Computed values

According to r2SCAN meta-GGA, MoSi2 (P6222) (C40 structure, in tension along [0001], other stresses relaxed) (remark: treated as a metal, though r2SCAN gives it a small gap; past the first instability in r2SCAN) has a transverse strain (perpendicular to the load and to [2-1-10], at 15% tensile strain) of -2.7 %, a transverse strain (perpendicular to the load and to [2-1-10], at 17.5% tensile strain) of -2.9 %, a transverse strain (perpendicular to the load and to [2-1-10], at 20% tensile strain) of -3.1 %, a transverse strain (perpendicular to the load and to [2-1-10], at 22.5% tensile strain) of -3.2 %, a transverse strain (perpendicular to the load and to [2-1-10], at 25% tensile strain) of -3.3 % and a transverse strain (perpendicular to the load and to [2-1-10], at 27.5% tensile strain) of -3.5 %.

According to r2SCAN meta-GGA, cubic CdS (F-43m) (in tension along [100], other stresses relaxed) (remark: past the first instability in r2SCAN) has a transverse strain (perpendicular to the load and to [010], at 55% tensile strain) of -14.3 % and a transverse strain (perpendicular to the load and to [010], at 57.5% tensile strain) of -16.6 %.

At the r2SCAN meta-GGA level, CrSi2 (P6222) (C40 structure, in tension along [10-10], other stresses relaxed) shows a transverse strain (along [-12-10], at 1% tensile strain) of -0.1 %, a transverse strain (along [-12-10], at 2.5% tensile strain) of -0.3 %, a transverse strain (along [-12-10], at 5% tensile strain) of -0.6 %, a transverse strain (along [-12-10], at 7.5% tensile strain) of -0.9 %, a transverse strain (along [-12-10], at 10% tensile strain) of -1.3 % and a transverse strain (along [-12-10], at 12.5% tensile strain) of -1.6 %.

According to r2SCAN meta-GGA, an ordered alloy with manganese at a site fraction x = 1/16 on the molybdenum sublattice of Mo (Im-3m) (neutral Mo15Mn cell of symmetry Pm-3m, in tension along [100], other stresses relaxed) has a transverse strain (perpendicular to the load and to [010], at 1% tensile strain) of -0.3 %, a transverse strain (perpendicular to the load and to [010], at 2.5% tensile strain) of -0.6 %, a transverse strain (perpendicular to the load and to [010], at 5% tensile strain) of -1.3 %, a transverse strain (perpendicular to the load and to [010], at 7.5% tensile strain) of -1.9 %, a transverse strain (perpendicular to the load and to [010], at 10% tensile strain) of -2.6 % and a transverse strain (perpendicular to the load and to [010], at 12.5% tensile strain) of -3.4 %.

At the r2SCAN meta-GGA level, an ordered alloy with chlorine at a site fraction x = 1/8 on the nitrogen sublattice of TiN (Fm-3m) (neutral Ti8N7Cl cell of symmetry Fm-3m, in tension along [100], other stresses relaxed) shows a transverse strain (perpendicular to the load and to [010], at 1% tensile strain) of -0.2 %, a transverse strain (perpendicular to the load and to [010], at 2.5% tensile strain) of -0.4 %, a transverse strain (perpendicular to the load and to [010], at 5% tensile strain) of -0.8 %, a transverse strain (perpendicular to the load and to [010], at 7.5% tensile strain) of -1.2 %, a transverse strain (perpendicular to the load and to [010], at 10% tensile strain) of -1.6 % and a transverse strain (perpendicular to the load and to [010], at 12.5% tensile strain) of -1.9 %.

At the r2SCAN meta-GGA level, an ordered alloy with beryllium at a site fraction x = 1/8 on the indium sublattice of InP (F-43m) (neutral In7BeP8 cell of symmetry F-43m, in tension along [111], other stresses relaxed) shows a transverse strain (along [1-10], at 12.5% tensile strain) of -2.3 %, a transverse strain (along [1-10], at 15% tensile strain) of -2.6 %, a transverse strain (along [1-10], at 17.5% tensile strain) of -2.7 %, a transverse strain (along [1-10], at 18.9% tensile strain) of -2.7 %, a transverse strain (along [1-10], at 19.5% tensile strain) of -2.7 % and a transverse strain (along [1-10], at 20% tensile strain) of -2.6 %.

According to r2SCAN meta-GGA, cubic Al3Sc (Pm-3m) (L12 structure, in tension along [210], other stresses relaxed) has a transverse strain (perpendicular to the load and to [001], at 1% tensile strain) of -0.1 %, a transverse strain (perpendicular to the load and to [001], at 2.5% tensile strain) of -0.4 %, a transverse strain (perpendicular to the load and to [001], at 5% tensile strain) of -0.8 %, a transverse strain (perpendicular to the load and to [001], at 7.5% tensile strain) of -1.3 %, a transverse strain (perpendicular to the load and to [001], at 10% tensile strain) of -1.6 % and a transverse strain (perpendicular to the load and to [001], at 12.5% tensile strain) of -1.7 %.

According to r2SCAN meta-GGA, cubic RhAl (Pm-3m) (in tension along [100], other stresses relaxed) has a transverse strain (along [010], at 15% tensile strain) of -4.6 %, a transverse strain (along [010], at 17.5% tensile strain) of -5.2 %, a transverse strain (along [010], at 20% tensile strain) of -5.8 %, a transverse strain (along [010], at 22.5% tensile strain) of -6.4 % and a transverse strain (along [010], at 25% tensile strain) of -7.0 %.

According to r2SCAN meta-GGA, GeTe (R3m) (polar rhombohedral structure, in compression along [10-10], other stresses relaxed) (remark: past the first instability in r2SCAN) has a transverse strain (perpendicular to the load and to [-12-10], at 10% compressive strain) of 10.1 %, a transverse strain (perpendicular to the load and to [-12-10], at 12% compressive strain) of 15.5 %, a transverse strain (perpendicular to the load and to [-12-10], at 14% compressive strain) of 18.6 %, a transverse strain (perpendicular to the load and to [-12-10], at 16% compressive strain) of 20.6 %, a transverse strain (perpendicular to the load and to [-12-10], at 18% compressive strain) of 21.3 % and a transverse strain (perpendicular to the load and to [-12-10], at 19% compressive strain) of 20.2 %.

At the r2SCAN meta-GGA level, cubic MgAl2O4 (Fd-3m) (spinel structure, in tension along [100], other stresses relaxed) (remark: past the first instability in r2SCAN) shows a transverse strain (along [010], at 17.5% tensile strain) of -4.4 %, a transverse strain (along [010], at 20% tensile strain) of -4.7 %, a transverse strain (along [010], at 22.5% tensile strain) of -5.0 %, a transverse strain (along [010], at 25% tensile strain) of -5.2 % and a transverse strain (along [010], at 27.5% tensile strain) of -5.4 %.